Computed values

r2SCAN+rVV10 run on shorted metal/ferroelectric/metal capacitor with a tetragonal BaTiO₃ (001) film (space group P4mm) between a SrO-ended SrRuO₃(001) bottom contact and an Au(001) top contact, 17 cation planes thick, ending in TiO2, cubic perovskite SrRuO3 and fcc Au strained to fit the film, abrupt single-domain model, polarized away from the top interface, reached by spontaneous reversal from the opposite polarity, planes counted from the interface that the polarization points away from (remark: not checked against measurements) finished: avg. cation Bader charge, cation plane no. 13 = 2.30 e, avg. cation Bader charge, cation plane no. 14 = 1.56 e, avg. cation Bader charge, cation plane no. 15 = 2.30 e, avg. cation Bader charge, cation plane no. 16 = 1.56 e, avg. cation Bader charge, cation plane no. 17 = 2.29 e